La4Mg3In (Fmm2), no spin by r²SCAN => volumetric mass density 4.96 g/cc, cohesive energy 3.17 eV per atom, total DOS at the Fermi energy 0.977 per eV per atom
MnFe<sub>3</sub>Co<sub>4</sub> intermetallic (Im-3m) by r²SCAN => volumetric mass density 8.27 g/cc, decomposition energy (negative if stable) -2 meV/atom, cohesive energy 4.75 eV per atom, total DOS at the Fermi energy 0.17 per eV per atom